First-principles data

At the r²SCAN+rVV10 level, tetragonal SrS3 [P-421m] shows a calculated band gap of 1.8 eV. According to linear response in r²SCAN, Heusler InPd2Y has an electron-phonon coupling λ in r2SCAN of 0.61. At the HSE06 level, Sb2As2Se5I2 [C2] shows a calculated band gap of 1.5 eV. At the r²SCAN, for the best-conducting or the mean polarisation level, rhombohedral Pt3Li5Sb3 [R3m] (remark: above a zero of ε1 at 2.81 eV that is too damped to count) shows an energy of the lowest plasmon for the best-conducting or the mean polarisation of 15.40 eV. At the r²SCANh level, rhombohedral MnCoCa2O6 [R-3] shows an energy of formation of -2.2 eV/atom. According to r²SCAN, hexagonal IrCoB2 [P-6m2] has a density of 12.18 g/cm³, a cohesive energy of 6.26 eV/atom and a states at Fermi level of 0.199 per eV per atom. At the r²SCAN+rVV10 level, antiperovskite Ca3SnO [Pm-3m] shows a net moment of 0.0 μB/atom. At the r²SCAN level, monoclinic WPb2O5 [C2/m] shows a holes' distance to the next band at their edge of 0.35 eV, an electrons' least distance to the next band, among the states near their edge of 0.55 eV and a holes' least distance to the next band, among the states near their edge of 0.22 eV. At the a learned potential, harmonic, on a structure that the potential relaxed and DFT didn't level, KCuCdS2 [I-4m2] (element: Cu) shows a lowest optical phonon at Γ (negative if imaginary) by a learned potential of 54 cm⁻¹, a highest phonon at Γ without the LO shift by a learned potential of 281 cm⁻¹, a lowest phonon among the waves that double the cell (negative if imaginary) by a learned potential of 23 cm⁻¹, a most imaginary phonon (negative, or 0 if there is none) by a learned potential of 0 cm⁻¹, a top of the phonon spectrum by a learned potential of 306 cm⁻¹ and a mean phonon frequency by a learned potential of 141 cm⁻¹. According to r²SCAN+rVV10, at 0 K, by one route, tetragonal H2O [I41md] has a spontaneous polarisation of 45.9 μC/cm². At the r²SCAN, of the electrons alone, at long wavelengths level, tetragonal Cs3AsO4 [I-42m] shows a refractive index of 1.648 and a birefringence of 0.004. According to PBEsol, B2 GaNi [Pm-3m] (compare: structure) has a band gap in PBEsol of 0.00 eV. At the r²SCAN level, orthorhombic PtNaGe [Pnma] shows a density of 8.84 g/cm³, an energy above competing phases of -2 meV/atom, a cohesive energy of 4.07 eV/atom and a states at Fermi level of 0.29 per eV per atom. At the HSE06 level, orthorhombic TiCa2O4 [Pbam] shows a calculated least direct gap of 4.41 eV, a density of 3.77 g/cm³ and an energy above competing phases of 73 meV/atom. At the PBEsol level, tetragonal In2Hg2K [I4/mmm] shows a logarithmic mean energy of the phonons that couple of 4.9 meV, a London penetration depth without defects of 47 nm, a coherence length without defects of 366 nm, a spread of the superconducting gap over the Fermi surface of 44 % and a product of λ and the phonons' mean square energy of 38 meV². According to rev-vdW-DF2, monoclinic CuAsTe [P21/m] has a density of 6.04 g/cm³, an energy above competing phases of 35 meV/atom and a states at Fermi level of 0.22 per eV per atom.